Calculated properties

Calculations on the band of the antisymmetric C-H stretch of CH3 bonded to N (the higher in wavenumber of 2 such; 3 modes per cell) at the reacting site after the step S-H* + Hf(NMe2)4 → S-Hf(NMe2)3* + HNMe2 on fully passivated Ge(100)-2×1 with one SH on each dimer atom along one side of the row and one H on each along the other (1.3 nm² supercell) with r²SCAN+rVV10 (remark: the product may have lower forms) yield a mean harmonic wavenumber weighted by IR intensity of 3084 cm-1, an anharmonic wavenumber ν̃_anh (Morse approximation) of 2953 cm-1 and a harmonic band position after H → D exchange of 2282 cm-1.

With RPBE at r²SCAN's lattice, we obtain for the N–H complex (N_{P}–H_{i}) in zinc blende InP in F-43m, No. 216 (charge 0, C3v symmetry, local vibrational mode: the highest of 4, mainly a stretch of N-H) a vibrational wavenumber in the harmonic approximation using a cell with 64 sites and a single k point of 3036 cm-1.

With r²SCAN+rVV10, we obtain for the band of the N-H stretch of NH bonded to two Si (one mode per cell) at the reacting site before the step N-H* + SiMe3(NMe2) → N-SiMe3* + HNMe2 on amorphous Si3N4 with 4.3 NH2/nm² and 4.3 NH/nm² (1.2 nm² supercell) (remark: such values missed their lab check in r2SCAN+rVV10; one small patch, and a learned potential made the glass) a harmonic wavenumber of 3554 cm-1, an anharmonic wavenumber ν̃_anh (Morse approximation) of 3392 cm-1 and a harmonic band position after H → D exchange of 2601 cm-1.

Calculations on Al on Si's site next to C on Si's site in 3C-SiC in F-43m (3C polytype, charge -1, Cs symmetry, local vibrational mode: the 3rd highest of 4, in a phonon gap) with HSE06 at r²SCAN's lattice (remark: its lab check passed, but had no case like this) yield a harmonic wavenumber of 709 cm-1.

Calculations on the C–N complex (CO–NO) in monoclinic ZrO2 (charge +1, at a 3-fold site of O, C1 symmetry, local vibrational mode: the only one, mainly a stretch of N-C) with DFT (r2SCAN) (remark: its lab check passed, but had no case like this) yield a harmonic wavenumber of 1506 cm-1, a harmonic frequency ω with nitrogen-15 substituted for the defect's nitrogen-14 atom of 1484 cm-1 and a harmonic frequency with ¹³C substituted for ¹²C at the defect C atom of 1473 cm-1.

With r²SCAN+rVV10, we obtain for the band of the bend of OH bonded to Hf and Si (one mode per cell) at the reacting site before the step O-HfCl3* + iPrOH → O-HfCl2(OiPr)* + HCl (earlier: HfCl4 binds at O-H and loses Cl as HCl) on α-cristobalite SiO2(101) surface with 4.9 single silanol groups per nm² (1.6 nm² supercell) (remark: such values missed their lab check in r2SCAN+rVV10) a harmonic wavenumber of 1131 cm-1 and a harmonic band position after H → D exchange of 870 cm-1.

Calculations on the band of the C-H stretch of CH3 bonded to C (the higher in wavenumber of 2 such; 2 modes per cell) at the reacting site after the step SiH3(NiPr2) → SiH3* + NiPr2* on bare Mo(110) (1.1 nm² cell) with rev-vdW-DF2 (remark: such values missed their lab check in r2SCAN+rVV10; the product may have lower forms) yield a mean harmonic wavenumber weighted by IR intensity of 2975 cm-1.

Calculations on the vacancy–H complex (v_{O}–H_{i}) in cubic Sc2O3 (charge -1, C1 symmetry, local vibrational mode: the 2nd highest of 3) with PBEsol at r²SCAN's lattice yield a vibrational wavenumber in the harmonic approximation using a cell with 80 sites and a single k point of 971 cm-1.

Calculations on the band of the antisymmetric Ga-N stretch of N bonded to three Ga and Hf (mixed with the skeletal bend at Ga bonded to four N; the 3rd highest in wavenumber of 3 such; 3 modes per cell) at the reacting site after the step Hf(NMe2)4 → Hf(NMe2)3* + NMe2* on bare GaN(10-10) (1.0 nm² supercell) with rev-vdW-DF2 (remark: the product may have lower forms) yield a mean harmonic wavenumber weighted by IR intensity of 479 cm-1.

With r²SCAN+rVV10, we obtain for a gain peak (mostly the O-H stretch of weakly hydrogen-bonded OH bonded to two Al; the higher in wavenumber of 2 such) in the infrared difference spectrum (after less before, reacting groups only, field normal to the surface, 20 cm-1 line width) of the step O-H* + HfBr4 → O-HfBr3* + HBr on surface-hydroxylated α-Al2O3(0001) with bridge-bonded OH at an areal density of 15.3 nm⁻² (1.4 nm² supercell) (remark: such values missed their lab check in r2SCAN+rVV10; the product may have lower forms) a harmonic wavenumber of 3715 cm-1.

Calculations on the band of the Hf-Cl stretch of Cl bonded to Hf (mixed with the skeletal bend at Hf bonded to two Cl and three O; 2 modes per cell) at the reacting site before the step (O)2HfCl2* + H2O → (O)2HfCl(OH)* + HCl (earlier: HfCl4 binds at O-H and loses Cl as HCl, then the grafted group loses Cl as HCl to another O-H) on hydroxylated m-HfO2(-111) surface (OH coverage: 2.3 nm⁻² terminal, 2.3 nm⁻² bridging) (1.3 nm² supercell) with r²SCAN+rVV10 (remark: such values missed their lab check in r2SCAN+rVV10; less sure, as it couples to atoms that were held) yield a mean harmonic wavenumber weighted by IR intensity of 386 cm-1 and a harmonic band position after H → D exchange of 386 cm-1.

With rev-vdW-DF2, we obtain for the band of the bend of NH bonded to three Al (the 2nd highest in wavenumber of 4 such; one mode per cell) at the reacting site before the step N-H* + N-Hf(NH2)3* → (N)2Hf(NH2)2* + NH3 (earlier: HfCl4 binds at N-H and loses Cl as HCl, then NH3 replaces the grafted group's Cl with NH2, releasing HCl (three times)) on AlN(10-10), with one NH2 on each top Al and one H on each top N (0.9 nm² cell) a harmonic wavenumber of 984 cm-1.

With DFT-PBEsol, we obtain for the band of the rock of CH3 bonded to N (the 2nd highest in wavenumber of 4 such; one mode per cell) at the reacting site after the step SiMe3(NMe2) → SiMe3* + NMe2* on clean Cu(110) (1.1 nm² supercell) (remark: such values missed their lab check in r2SCAN+rVV10; the product may have lower forms) a harmonic wavenumber of 1089 cm-1.

With r²SCAN+rVV10, we obtain for a loss peak (mostly the Si-H stretch of SiH bonded to three Si) in the infrared difference spectrum (after less before, reacting groups only, field normal to the surface, 20 cm-1 line width) of the step BCl3(g) → BCl2* + Cl* (at two bonded surface atoms (bare Si and bare Si)) on H-terminated Si(110) (apart from the reaction site) (1.3 nm² supercell) (remark: the product may have lower forms) a harmonic wavenumber of 2145 cm-1.

Calculations on the Si–Zn complex (SiGa–ZnGa) in zinc blende GaAs in F-43m, No. 216 (charge 0, Cs symmetry, local vibrational mode: the highest of 3) with DFT (r2SCAN) yield a harmonic wavenumber of 383 cm-1, a vibrational wavenumber in the harmonic approximation using a cell with 64 sites and a single k point of 384 cm-1 and a harmonic wavenumber for ²⁸Si → ³⁰Si isotopic substitution at the Si atom of the defect of 372 cm-1.

Calculations on the band of the skeletal bend at N bonded to two C and two Ru (mixed with the skeletal bend at Ru bonded to N and 9 Ru; the 3rd highest in wavenumber of 3 such; one mode per cell) at the reacting site before the step NMe2* → NMe* + CH3* (earlier: NMe2 is adsorbed alone) on clean Ru(0001) (1.0 nm² supercell) with DFT-PBEsol (remark: such values missed their lab check in r2SCAN+rVV10) yield a harmonic wavenumber of 302 cm-1.

Calculations on the band of the bend of OH bonded to three Y (the higher in wavenumber of 2 such; one mode per cell) at the reacting site after the step O-H* + MoO2Cl2 → O-MoO2Cl* + HCl on hydroxylated (111) surface of bixbyite Y2O3 with a bridging OH density of 3.1 nm⁻² (1.9 nm² supercell) with DFT-PBEsol (remark: such values missed their lab check in r2SCAN+rVV10; the product may have lower forms) yield a harmonic wavenumber of 618 cm-1.

Calculations on the Nb–H complex (Nb_{W}–H_{i}) in 2H-WS2 in P6_3/mmc, No. 194 (2H polytype, at the measured lattice, charge 0, C2v symmetry, local vibrational mode: the 5th highest of 5, mostly of atoms other than the defect's H, in a phonon gap) with DFT (r2SCAN) (remark: its lab check passed, but had no case like this) yield a harmonic wavenumber of 210 cm-1.

With rev-vdW-DF2, we obtain for the band of the O-H stretch of weakly hydrogen-bonded OH bonded to three La (the lower in wavenumber of 2 such; one mode per cell) at the reacting site after the step O-HfCl3* + H2O → O-HfCl2(OH)* + HCl (earlier: HfCl4 binds at O-H and loses Cl as HCl) on hydroxylated hexagonal La2O3(0001), with 10.0 OH per nm² (1.2 nm² cell) (remark: such values missed their lab check in r2SCAN+rVV10; one of several forms of this termination; the product may have lower forms) a harmonic wavenumber of 3508 cm-1.

Calculations on the band of the Al-O stretch of OH bonded to Al (mixed with the Al-O stretch of O bonded to Al, Ga and Zn; the higher in wavenumber of 2 such; one mode per cell) at the reacting site after the step O-AlMe(OiPr)* + H2O → O-Al(OH)(OiPr)* + CH4 (earlier: AlMe2(OiPr) monomer binds at O-H and loses Me as CH4) on a-InGaZnO4 surface at a coverage of 6.9 OH/nm² (1.2 nm² supercell) with r²SCAN+rVV10 (remark: such values missed their lab check in r2SCAN+rVV10; one small patch, and a learned potential made the glass; the product may have lower forms) yield a harmonic wavenumber of 908 cm-1 and a harmonic band position after H → D exchange of 901 cm-1.

Calculations on a gain peak (mostly the Mo-O stretch of O bonded to Mo) in the infrared difference spectrum (after less before, reacting groups only, field normal to the surface, 20 cm-1 line width) of the step MoO2Cl2 → MoO2Cl* + Cl* on bare rutile SnO2(110) (1.3 nm² cell) with r²SCAN+rVV10 (remark: such values missed their lab check in r2SCAN+rVV10; the product may have lower forms) yield a harmonic wavenumber of 1048 cm-1.

Calculations on the band of the umbrella of CH3 bonded to Al and Rh (one mode per cell) at the reacting site after the step AlMe3 → AlMe2* + Me* on clean Rh(111) (1.0 nm² supercell) with DFT-PBEsol (remark: such values missed their lab check in r2SCAN+rVV10; the product may have lower forms) yield a harmonic wavenumber of 1148 cm-1.

With rev-vdW-DF2, we obtain for the band of the in-plane vibration of H bonded to three Ir (the 3rd highest in wavenumber of 3 such; one mode per cell) at the reacting site after the step SiH3* → SiH2* + H* (earlier: SiH4 dissociates at its bond to H) on clean Ir(111) (1.0 nm² supercell) (remark: such values missed their lab check in r2SCAN+rVV10; one H had left the Si atom beforehand, which the equation doesn't show; the product may have lower forms) a harmonic wavenumber of 341 cm-1.

Calculations on the band of the Ge-H stretch of GeH bonded to Ge and two Si (one mode per cell) at the reacting site before the step O-H* + SiMe3(NMe2) → O-SiMe3* + HNMe2 on Si0.5Ge0.5(100) in which the dimer Si carries OH and the dimer Ge carries H, alternating sides along the row (1.2 nm² supercell) with rev-vdW-DF2 (remark: one random arrangement of the alloy) yield a harmonic wavenumber of 1948 cm-1.